Relaxed structures from a DFT study of interstitial N near the interface of SiO2 on Si(001) (model 2)

They can include metastable forms and reference structures, such as a clean host or a free molecule. Learned potentials proposed many of the starting structures, and made any amorphous part.

A periodic cell (H12NO168Si334, charge -1), relaxed in HSE06:
515
Lattice="12.1738 12.1738 0 -12.1738 12.1738 0 0.0833 -0.0539 29.9199" pbc="T T T"
H -0.074 8.16 0.072
H -0.083 20.335 0.076
Si -3.125 6.941 0.225
Si -3.128 19.115 0.24
Si -5.142 10.745 0.56
Si 7.03 10.741 0.553
Si 4.103 5.249 0.693
O -4.336 7.924 0.685
O 7.831 7.92 0.7
Si 4.102 17.418 0.681
Si -11.246 12.576 0.84
Si 0.933 12.579 0.841
O -3.578 5.569 0.948
O -3.578 17.739 0.956
Si -2.126 3.006 1.11
O 3.883 6.798 1.093
Si -1.03 7.747 1.112
Si -2.122 15.181 1.118
O 3.871 18.965 1.083
Si -1.033 19.921 1.12
Si 0.008 4.095 1.24
O -10.134 11.424 1.169
O 2.043 11.426 1.173
H -8.646 13.395 1.159
H 3.524 13.394 1.161
Si -7.259 13.925 1.246
Si 4.91 13.924 1.244
Si 0.011 16.271 1.248
Si -1.262 11.639 1.286
Si 10.908 11.635 1.289
O 2.982 9.099 1.908
O 2.98 21.269 1.903
Si -4.862 8.839 1.959
Si 7.306 8.844 1.967
Si -6.023 12.221 2.233
Si 6.15 12.22 2.229
Si 1.124 2.334 2.309
Si -3.443 4.59 2.253
Si 1.127 14.509 2.314
Si -3.443 16.761 2.262
Si 3.539 7.653 2.438
Si -7.437 15.927 2.386
Si 4.737 15.927 2.38
Si 3.536 19.822 2.43
Si -0.132 6.066 2.484
Si -1.184 9.649 2.485
Si -9.664 10.558 2.472
Si 2.511 10.562 2.477
Si -2.253 13.32 2.502
Si 9.916 13.321 2.499
Si -0.133 18.241 2.49
Si -1.187 21.822 2.493
Si -6.591 8.001 3.518
Si 5.583 8.009 3.53
Si 6.733 16.442 3.548
Si -3.147 9.189 3.635
Si 9.023 9.191 3.642
Si -7.822 11.491 3.625
Si 4.354 11.496 3.629
Si -5.44 16.444 3.554
Si 2.951 3.001 3.687
Si 1.787 6.677 3.716
Si -4.245 12.834 3.653
Si 7.926 12.834 3.653
Si 2.955 15.178 3.689
Si 1.789 18.849 3.718
Si -1.908 5.459 3.839
Si 0.631 10.221 3.843
Si -1.908 17.633 3.846
Si 0.633 22.391 3.844
Si -0.532 1.813 3.886
Si -0.53 13.989 3.89
Si -6.051 6.122 4.902
Si 6.126 6.127 4.908
Si -7.24 9.711 5.026
Si 4.934 9.72 5.035
Si -3.686 10.994 5.03
Si 8.483 10.997 5.036
Si -8.501 13.335 4.978
Si 3.675 13.339 4.985
Si -4.868 14.651 5.003
Si 7.301 14.651 5.003
Si 2.384 4.835 5.054
Si -2.542 7.353 5.055
Si 0.044 12.107 5.139
Si 2.386 17.009 5.059
Si -2.544 19.527 5.061
Si 0.041 24.278 5.136
Si -1.209 3.654 5.168
Si 1.216 8.429 5.179
Si -1.206 15.83 5.174
Si 1.216 20.599 5.182
Si 4.283 5.479 6.308
Si 4.285 17.651 6.314
Si -4.326 6.7 6.406
Si -0.681 7.892 6.44
Si -9.074 9.089 6.41
Si 3.095 9.101 6.41
Si -5.476 10.356 6.409
Si 6.695 10.367 6.423
Si -1.843 11.544 6.411
Si 10.331 11.538 6.412
Si -10.284 12.735 6.418
Si 1.889 12.743 6.424
Si -6.693 14.001 6.351
Si 5.48 14.007 6.363
Si -3.067 15.209 6.437
Si 9.105 15.206 6.434
Si -4.326 18.879 6.417
Si -0.679 20.059 6.444
Si 0.611 4.27 6.49
Si 0.614 16.447 6.496
Si 3.672 7.274 7.74
Si -6.084 12.184 7.734
Si -7.297 15.833 7.71
Si 4.872 15.836 7.726
Si 1.244 2.395 7.769
Si -3.68 4.873 7.767
Si -0.039 6.091 7.816
Si -4.902 8.524 7.765
Si 7.272 8.534 7.776
Si -1.243 9.735 7.784
Si -9.696 10.917 7.77
Si 2.474 10.927 7.779
Si 6.083 12.193 7.755
Si -2.437 13.372 7.768
Si 9.733 13.366 7.765
Si 1.246 14.577 7.78
Si -3.676 17.05 7.772
Si -0.036 18.263 7.828
Si 3.674 19.441 7.751
Si -1.242 21.901 7.786
Si -0.594 1.773 9.117
Si 3.063 3.037 9.105
Si 1.825 6.722 9.113
Si -6.713 7.912 9.13
Si 5.45 7.924 9.126
Si -3.076 9.116 9.115
Si 9.104 9.117 9.13
Si 0.61 10.35 9.115
Si -7.886 11.568 9.111
Si 4.271 11.591 9.133
Si -4.26 12.753 9.101
Si 7.918 12.758 9.116
Si -0.594 13.964 9.126
Si 3.057 15.223 9.129
Si -5.495 16.422 9.119
Si 6.682 16.425 9.127
Si 1.829 18.889 9.13
Si 0.619 22.505 9.11
Si -1.86 5.462 9.151
Si -1.858 17.635 9.163
Si 2.435 4.877 10.436
Si -4.889 14.559 10.448
Si -1.235 3.598 10.453
Si -6.079 6.099 10.479
Si 6.088 6.104 10.458
Si -2.451 7.32 10.481
Si 1.211 8.545 10.491
Si -7.301 9.755 10.478
Si 4.853 9.766 10.479
Si -3.65 10.941 10.475
Si 8.524 10.944 10.492
Si 0.015 12.149 10.517
Si -8.51 13.374 10.474
Si 3.638 13.394 10.514
Si 7.281 14.565 10.463
Si -1.231 15.782 10.478
Si 2.429 17.055 10.476
Si -2.449 19.491 10.496
Si 1.223 20.715 10.505
Si 0.016 24.3 10.505
Si 0.598 4.254 11.766
Si 4.262 5.487 11.793
Si -4.262 6.731 11.843
Si -0.637 7.948 11.843
Si 3.018 9.214 11.846
Si -5.478 10.367 11.825
Si 6.681 10.369 11.824
Si -6.693 13.956 11.841
Si -3.065 15.112 11.799
Si 9.114 15.133 11.802
Si 0.591 16.44 11.819
Si 4.273 17.658 11.824
Si -4.278 18.896 11.835
Si -9.122 9.189 11.851
Si -1.822 11.508 11.851
Si 10.368 11.487 11.873
Si -10.315 12.738 11.856
Si 1.82 12.794 11.912
Si 5.477 13.973 11.863
Si -0.625 20.116 11.856
Si 1.244 2.444 13.108
Si -3.673 4.823 13.078
Si -0.062 6.07 13.105
Si 3.654 7.351 13.093
Si -7.283 15.823 13.133
Si -3.695 16.978 13.053
Si 3.692 19.521 13.137
Si -4.813 8.606 13.202
Si 7.331 8.597 13.189
Si -6.133 12.126 13.243
Si 6.023 12.127 13.245
Si -2.441 13.305 13.2
Si 9.713 13.303 13.187
Si 1.176 14.649 13.215
Si 4.901 15.831 13.181
Si -0.076 18.261 13.153
Si -1.187 9.741 13.302
Si -9.727 10.947 13.324
Si 2.41 10.973 13.334
Si -1.194 21.882 13.336
Si 1.782 6.756 14.345
Si -0.575 1.798 14.418
Si -1.901 5.416 14.447
Si -1.964 17.628 14.429
Si 1.807 18.93 14.381
Si 3.076 3.039 14.459
Si -6.637 7.958 14.495
Si 5.471 7.968 14.453
Si -0.699 14.131 14.54
Si 3.073 15.237 14.51
Si -5.455 16.414 14.488
Si 6.751 16.441 14.522
Si -4.291 12.693 14.557
Si 7.871 12.681 14.562
Si -3.026 9.183 14.678
Si 9.1 9.156 14.686
Si -7.893 11.505 14.727
Si 4.25 11.521 14.729
Si 0.583 10.405 14.758
Si 0.637 22.517 14.751
Si 2.517 4.984 15.637
Si 6.242 6.18 15.732
Si 2.637 17.217 15.688
Si -1.209 3.584 15.764
Si -5.78 6.213 15.809
Si -2.746 7.127 15.832
Si -4.74 14.61 15.818
Si 7.424 14.596 15.816
Si -2.935 19.269 15.828
Si 1.145 8.377 15.931
Si -8.492 13.471 15.925
Si -0.002 0.143 15.96
Si -0.024 12.405 15.981
Si 3.668 13.473 15.96
Si -1.205 16.06 15.998
Si 1.294 20.566 15.997
Si -7.25 9.589 16.094
Si 4.825 9.573 16.067
Si -3.646 11.014 16.127
Si 8.472 10.973 16.115
O -4.266 6.671 16.411
O -4.462 18.827 16.378
Si 0.606 4.483 16.911
Si 0.808 16.532 16.927
O 0.001 20.108 16.892
Si 4.173 6.038 16.974
Si 4.306 18.244 17.028
Si -0.674 7.295 17.089
Si 3.184 8.227 17.246
Si 10.126 12.393 17.18
Si -2.052 12.494 17.223
Si -6.586 14.176 17.158
Si 5.592 14.174 17.162
Si 9.366 14.713 17.165
Si -2.809 14.816 17.188
N -0.648 17.438 17.196
Si -10.369 13.1 17.299
Si -1.157 19.032 17.34
Si 3.319 20.427 17.298
Si 1.814 13.055 17.356
O -0.05 5.855 17.549
Si -5.373 10 17.513
Si 6.691 10.001 17.495
O -6.828 15.552 17.992
O 5.416 15.576 17.967
H 2.185 11.855 18.15
H -9.989 11.983 18.2
O -6.204 13.057 18.266
O 6.024 13.094 18.292
Si 1.485 3.011 18.465
O -0.812 8.076 18.499
O -3.034 3.255 18.648
Si 4.288 4.414 18.638
Si 1.604 15.134 18.552
O -3.207 15.48 18.663
Si 4.36 16.578 18.67
O -1.723 22.08 18.823
O 2.99 8.509 18.859
O -1.529 19.417 18.878
O 3.067 20.697 18.909
O 2.929 3.592 18.964
Si -6.124 11.63 19
Si 5.984 11.645 18.982
O -2.209 10.175 19.139
O 3.056 15.698 19.066
Si 10.648 11.465 19.243
Si -4.85 8.438 19.328
O -3.306 7.874 19.4
Si 7.029 8.572 19.447
Si -1.658 11.678 19.369
O 6.297 7.103 19.487
O -5.875 7.173 19.495
Si -1.892 8.655 19.521
O -7.584 11.322 19.64
O 4.502 11.431 19.603
Si -2.012 20.726 19.66
O 0.548 2.964 19.784
O -0.091 11.718 19.837
O 0.616 15.151 19.838
O -0.014 23.904 19.801
O -3.598 20.622 19.941
O 4.882 4.938 20.047
O 4.995 17.106 20.059
O 7.042 11.623 20.212
O -5.066 11.726 20.224
Si 8.965 15.254 20.249
Si -3.276 15.375 20.27
Si 2.949 8.325 20.467
H -5.055 9.259 20.542
H 6.306 9.313 20.503
O 9.658 11.84 20.477
Si 3.001 20.475 20.51
Si 5.391 6.354 20.623
O -2.493 12.239 20.641
O 8.057 13.965 20.558
Si 5.457 18.536 20.633
O -4.242 14.154 20.687
O -9.776 12.159 20.816
O 2.327 12.221 20.822
O -1.778 2.803 20.929
O 1.463 7.896 20.938
O -1.799 15.097 20.851
O 1.498 20.059 20.946
O -3.892 4.36 20.974
O 4.086 7.267 20.957
O -1.171 8.653 20.956
Si -8.456 11.231 20.989
Si 3.647 11.284 20.958
Si 8.223 12.412 20.962
O -3.904 16.674 21.017
O 4.126 19.4 20.996
O -1.115 20.882 20.99
Si -11.36 12.099 21.149
Si -4.012 12.606 21.059
Si -0.197 2.747 21.184
O -8.867 9.698 21.246
O 3.241 9.743 21.164
Si 0.748 12.13 21.169
Si -0.237 14.959 21.18
Si 0.044 7.907 21.714
Si 0.08 20.091 21.731
O 0.276 1.318 21.757
O -0.443 6.374 21.823
O 0.165 13.508 21.766
O -0.432 18.568 21.832
O -5.766 5.978 21.897
O -5.874 18.16 21.922
O 4.546 11.7 22.228
O 0.148 3.855 22.289
O 0.627 10.999 22.29
O -7.569 11.688 22.251
O 0.102 16.036 22.32
Si 7.379 16.902 22.279
Si -4.835 16.972 22.318
O 0.639 23.153 22.272
H 8.114 12.228 22.41
H -4.193 12.361 22.492
O 6.571 15.565 22.728
O -5.604 15.615 22.773
Si -0.151 5.281 22.957
Si -0.17 17.472 22.971
O 0.133 8.64 23.166
O 0.187 20.81 23.189
O -3.898 5.151 23.566
Si 0.052 10.212 23.554
O -3.94 17.407 23.605
Si 0.071 22.385 23.553
O 1.156 5.778 23.742
O -1.46 10.734 23.809
O 10.727 10.721 23.805
Si -7.543 12.172 23.783
Si 4.611 12.162 23.765
O -7.184 13.737 23.753
O 4.982 13.725 23.758
O 1.145 17.95 23.755
O -1.347 5.28 24.026
O -1.374 17.498 24.031
Si -6.06 14.823 24.105
Si 6.119 14.804 24.082
O -8.996 11.914 24.44
O 3.167 11.905 24.443
Si -2.732 4.762 24.623
O 5.733 11.374 24.604
Si -2.758 16.979 24.631
O -6.438 11.397 24.654
O -2.587 3.155 24.772
O -3.953 10.623 24.808
O 8.22 10.604 24.795
O -4.834 14.05 24.841
O 7.352 14.035 24.814
O -2.621 15.367 24.755
O 0.977 10.496 24.858
O 0.985 22.698 24.858
O 5.602 6.339 24.977
O -5.843 8.874 24.976
O 6.324 8.861 24.973
Si -2.438 11.099 25.041
Si 9.738 11.072 25.034
O 3.234 17.373 25.034
O 5.597 18.526 24.955
O 3.227 5.22 25.052
O -6.711 15.901 25.104
O 5.491 15.91 25.066
Si 1.644 5.402 25.217
O -2.512 12.717 25.223
O 9.663 12.688 25.23
Si 1.653 17.565 25.218
Si -5.434 10.382 25.377
Si 6.733 10.373 25.355
Si 4.736 5.087 25.52
Si -9.777 10.991 25.5
Si 2.387 10.977 25.498
Si -3.332 14.098 25.451
Si 8.845 14.069 25.451
Si 4.748 17.259 25.495
O 0.969 3.98 25.643
O 0.976 16.144 25.645
Si -6.135 7.59 25.892
Si 6.037 7.588 25.902
O -8.872 9.714 25.908
O 3.299 9.706 25.904
O -2.986 5.451 26.072
O -2.986 17.642 26.095
O 1.264 6.62 26.217
O -1.848 10.204 26.247
O 1.289 18.78 26.229
O -1.852 22.346 26.24
O -9.273 14.624 26.58
O 2.898 14.614 26.609
O -4.812 7.221 26.738
Si 1.372 2.911 26.797
O 7.357 7.235 26.758
Si 1.368 15.081 26.807
O 0.443 1.562 26.855
O -7.33 7.901 26.931
O 4.837 7.899 26.936
O -10.029 11.77 26.889
O 2.134 11.757 26.886
O 0.441 13.73 26.859
O -5.499 10.53 27.006
O 6.658 10.541 26.983
O -3.389 14.389 27.037
O 8.76 14.365 27.034
O 4.733 5.149 27.135
O 4.75 17.316 27.11
H -8.558 14.813 27.193
H 3.614 14.824 27.214
Si -3.903 6.007 27.285
Si -8.446 8.994 27.3
Si 3.721 8.992 27.3
Si -3.91 18.192 27.302
O -0.159 8.506 27.518
O -0.148 20.674 27.517
Si 1.083 7.431 27.607
Si -1.044 9.88 27.596
Si 1.095 19.6 27.611
Si -1.039 22.044 27.589
Si -11.272 12.404 27.691
Si 0.903 12.401 27.698
O -4.876 16.975 27.785
O 7.308 16.967 27.779
O 2.418 8.292 27.945
O -0.16 11.205 27.891
O 2.428 20.465 27.948
O -0.16 23.377 27.866
O -6.756 15.081 28.108
O 5.423 15.079 28.103
O 1.152 3.695 28.175
O 1.129 15.871 28.179
Si -6.41 16.67 28.174
Si 5.771 16.668 28.162
O -7.747 10.036 28.336
O 4.421 10.037 28.332
O -6.68 12.453 28.293
O 5.488 12.454 28.288
Si -6.339 10.857 28.381
Si 5.83 10.858 28.368
O -3.039 6.579 28.536
O -2.883 12.33 28.532
O 9.293 12.322 28.533
Si -3.3 13.893 28.554
Si 8.867 13.881 28.555
O -3.044 18.759 28.552
O 0.909 6.28 28.75
O -2.171 9.792 28.779
O 0.916 18.457 28.76
O -2.161 21.961 28.778
Si -6.319 13.835 29.061
Si 5.851 13.832 29.06
O -10.906 12.902 29.19
O 1.28 12.906 29.192
Si 1.3 4.794 29.326
O -4.727 13.982 29.298
O 7.444 13.969 29.305
Si 1.298 16.966 29.329
O -2.323 2.65 29.421
O -2.317 14.827 29.429
Si -2.779 11.094 29.61
Si 9.399 11.085 29.61
O -6.698 17.289 29.627
O 5.474 17.294 29.611
O 2.862 4.74 29.799
O 2.865 16.899 29.786
